Sc8C2N3 [#12], Si_C center, on 1 of 4 sublattice sites
functional: r2SCAN meta-GGA
remark: doubtful: the average over energy may be far from the value at the Fermi level itself, and can even change the other way
average DOS within approximately ±0.4 eV of the Fermi level: 0.481 states/eV per atom